DFT results

Q: What does r2SCAN meta-GGA give for a neutral missing Hf atom in SrHfZr2N4 (R3m) (periodic cell with 32 atoms)?
A: The mean outward shift of the defect site's first shell of neighbours is 0.179 Å and the largest shift of a host atom is 0.199 Å.

Q: What does r2SCAN meta-GGA give for a neutral missing Zr atom (14-fold site) in Zr3ZnN (Cmcm) (periodic cell with 30 atoms) (remark: doubtful: a label or description may not fit the structure that was computed)?
A: The mean outward shift of the defect site's first shell of neighbours is 0.083 Å.

Q: What does r2SCAN meta-GGA give for a neutral missing vanadium atom in V2ZnN (P6_3/mmc) (periodic cell with 32 atoms)?
A: The mean outward shift of the defect site's first shell of neighbours is -0.015 Å and the largest shift of a host atom is 0.060 Å.

Task: estimate the r2SCAN meta-GGA result for neutral Se on the Si site in Ag2HgSiSe2Te2 (C2) (periodic cell with 32 atoms).
Answer: mean outward shift of the defect site's first shell of neighbours 0.229 Å and largest shift of a host atom 0.485 Å

Q: What does DFT (PBEsol) give for a neutral missing Te atom (site 3 of 7) in MgZn6Te7 (R3m) (periodic cell with 42 atoms)?
A: The mean outward shift of the defect site's first shell of neighbours is -0.387 Å and the largest shift of a host atom is 0.923 Å.

Task: estimate the r2SCAN meta-GGA result for neutral Sn on the Cu site (site 1 of 4) in PdAu2Cu4Sn5 (P3m1) (periodic cell with 36 atoms).
Answer: mean outward shift of the defect site's first shell of neighbours 0.191 Å and largest shift of a host atom 0.233 Å

Q: What does r2SCAN meta-GGA give for neutral La on the Ga site in La5Ga2Sn (I4/mcm) (periodic cell with 32 atoms)?
A: The mean outward shift of the defect site's first shell of neighbours is -0.140 Å and the largest shift of a host atom is 0.318 Å.

Q: What does r2SCAN meta-GGA give for a neutral Mo vacancy in Mo6IrCu (Pm-3) (32-atom cell)?
A: The mean outward shift of the defect site's first shell of neighbours is -0.040 Å and the largest shift of a host atom is 0.143 Å.

Q: What does r2SCAN meta-GGA give for a neutral missing Mg atom in BaMg2S3 (Immm) (periodic cell with 30 atoms)?
A: The mean outward shift of the defect site's first shell of neighbours is 0.081 Å and the largest shift of a host atom is 0.143 Å.

Q: What does r2SCAN meta-GGA give for neutral Ti on the Hf site (site 1 of 3) in Hf5Ti2C7 (P-1) (periodic cell with 42 atoms)?
A: The mean outward shift of the defect site's first shell of neighbours is -0.043 Å and the largest shift of a host atom is 0.048 Å.

Q: What does HSE06 hybrid DFT give for a neutral missing O atom (site 4 of 5) in Lu2AlNbO7 (Cm) (periodic cell with 33 atoms)?
A: The mean outward shift of the defect site's first shell of neighbours is -0.019 Å and the largest shift of a host atom is 0.202 Å.

Task: estimate the r2SCAN meta-GGA result for a neutral missing S atom (site 4 of 4) in Y5S7 (C2/m) (periodic cell with 36 atoms).
Answer: mean outward shift of the defect site's first shell of neighbours 0.057 Å and largest shift of a host atom 0.093 Å

Task: estimate the r2SCAN meta-GGA result for a neutral missing Pt atom (site 2 of 3) in WPt5 (Cmmm) (periodic cell with 36 atoms).
Answer: mean outward shift of the defect site's first shell of neighbours -0.056 Å and largest shift of a host atom 0.181 Å

Q: What does r2SCAN meta-GGA give for a neutral Mn-on-Mo antisite in MoMn2Al (Fm-3m) (32-atom cell) (remark: doubtful)?
A: The mean outward shift of the defect site's first shell of neighbours is -0.035 Å and the largest shift of a host atom is 0.035 Å.

Task: estimate the r2SCAN meta-GGA result for a neutral missing Ti atom (site 2 of 2) in Ti4Ta3NbC8 (P-1) (periodic cell with 32 atoms).
Answer: mean outward shift of the defect site's first shell of neighbours 0.059 Å and largest shift of a host atom 0.075 Å

Q: What does r2SCAN meta-GGA give for neutral Pt on the Ge site in Pt5PdGe2Si (Cm) (periodic cell with 27 atoms)?
A: The mean outward shift of the defect site's first shell of neighbours is 0.122 Å and the largest shift of a host atom is 0.839 Å.